Computed values

Calculations on SiGe (F-43m) with V on 3.12% of the Ge sites (7.3×10²⁰ cm⁻³) (ordered alloy, periodic array of neutral dopants, at the undoped r2SCAN lattice, no spin-orbit coupling) with r2SCAN (remark: not checked against measurements) yield a shift ΔE of the lowest CBM-derived majority-spin level upon doping of 0.042 eV, a spectral weight (lowest level of the split CB edge, majority spin) of 56 %, a 2nd-lowest majority-spin CBM sublevel shift (doped minus undoped) of 0.258 eV, a percentage spectral weight of the second-lowest split CBM level, majority-spin channel of 23 %, a majority-spin doping-induced shift of the third-lowest split conduction band edge level of 0.402 eV and a spectral weight of the third-lowest level into which the conduction band edge splits, majority spin of 10 %.

With r2SCAN, we obtain for 3C-SiC (F-43m) with Pb on 3.12% of the C sites (1.5×10²¹ cm⁻³) (periodic array of neutral dopants, at the undoped r2SCAN lattice, no spin-orbit coupling) (remark: not checked against measurements; the conduction band edge is ill-defined) a doping-induced shift of the lowest level of the split conduction band edge of -0.419 eV, a Bloch spectral weight of the lowest-lying level of the split CB edge of 31 %, a shift of the second-lowest split CBM level upon doping of 0.155 eV and a spectral weight (split conduction band edge, 2nd-lowest level) of 64 %.

With r2SCAN, we obtain for cubic SrTiO3 (Pm-3m) with W on 12.5% of the Ti sites (2.1×10²¹ cm⁻³) (periodic array of neutral dopants, at the undoped r2SCAN lattice, no spin-orbit coupling) (remark: not checked against measurements) a doping-induced shift of the lowest level of the split conduction band edge of -0.184 eV, a Bloch spectral weight of the lowest-lying level of the split CB edge of 70 %, a shift of the second-lowest split CBM level upon doping of 0.223 eV and a spectral weight (split conduction band edge, 2nd-lowest level) of 28 %.

With TASK on r2SCAN+rVV10 geometries, we obtain for 2H-phase WSe₂ (P63/mmc) with 2.08% Br-for-Se substitution (dopant concentration 6.7×10²⁰ cm⁻³) (bulk layered crystal, periodic array of neutral dopants, at the undoped r2SCAN+rVV10 lattice, no spin-orbit coupling) (remark: not checked against measurements) a shift ΔE of the lowest CBM-derived majority-spin level upon doping of -0.204 eV, a spectral weight (lowest level of the split CB edge, majority spin) of 30 %, a 2nd-lowest majority-spin CBM sublevel shift (doped minus undoped) of -0.042 eV, a percentage spectral weight of the second-lowest split CBM level, majority-spin channel of 49 %, a majority-spin doping-induced shift of the third-lowest split conduction band edge level of 0.040 eV and a spectral weight of the third-lowest level into which the conduction band edge splits, majority spin of 16 %.

Calculations on Br-substituted ZnTe (F-43m, 3.12% Br occupancy on the Te site, 5.6×10²⁰ cm⁻³) (periodic array of neutral dopants, at the undoped r2SCAN+rVV10 lattice, no spin-orbit coupling) with r2SCAN (remark: not checked against measurements) yield a doping-induced shift of the lowest level of the split conduction band edge of -0.209 eV, a Bloch spectral weight of the lowest-lying level of the split CB edge of 75 %, a shift of the second-lowest split CBM level upon doping of 0.185 eV and a spectral weight (split conduction band edge, 2nd-lowest level) of 22 %.

With TASK on r2SCAN geometries, we obtain for N-substituted InSb (F-43m, 3.12% N occupancy on the Sb site, 4.5×10²⁰ cm⁻³) (periodic array of neutral dopants, at the undoped r2SCAN+rVV10 lattice, no spin-orbit coupling) (remark: not checked against measurements; the doped cell's gap is inverted; the doped cell is a semimetal) a doping-induced shift of the lowest level of the split conduction band edge of -0.582 eV, a Bloch spectral weight of the lowest-lying level of the split CB edge of 64 %, a shift of the second-lowest split CBM level upon doping of 0.555 eV and a spectral weight (split conduction band edge, 2nd-lowest level) of 26 %.

With TASK on r2SCAN geometries, we obtain for Zn₂SnO₄ (P₄₁₂₂) with 6.25% of the Zn sites occupied by Ge (1.5×10²¹ cm⁻³) (periodic array of neutral dopants, site beside 4 O, at the undoped r2SCAN lattice, site symmetry 2, no spin-orbit coupling) (remark: not checked against measurements; another form is close in energy, and other methods may prefer it; the conduction band edge is ill-defined) a doping-induced shift of the lowest level of the split conduction band edge of -1.268 eV, a Bloch spectral weight of the lowest-lying level of the split CB edge of 44 %, a shift of the second-lowest split CBM level upon doping of 0.659 eV and a spectral weight (split conduction band edge, 2nd-lowest level) of 54 %.

Calculations on 2H-MoTe2 (P63/mmc) with I on 6.25% of the Te sites (1.6×10²¹ cm⁻³) (bulk layered crystal, periodic array of neutral dopants, at the undoped r2SCAN+rVV10 lattice, site symmetry 3m, no spin-orbit coupling) with TASK on r2SCAN+rVV10 geometries (remark: not checked against measurements; another form is close in energy, and other methods may prefer it; its carriers are neither clearly free nor bound; the conduction band edge is ill-defined) yield a doping-induced shift of the lowest level of the split conduction band edge of -0.620 eV, a Bloch spectral weight of the lowest-lying level of the split CB edge of 30 %, a shift of the second-lowest split CBM level upon doping of 0.090 eV, a spectral weight (split conduction band edge, 2nd-lowest level) of 47 %, a shift of the third-lowest component of the split CBM relative to the undoped CBM of 0.452 eV and a spectral weight of the third-lowest component of the split conduction band edge of 8 %.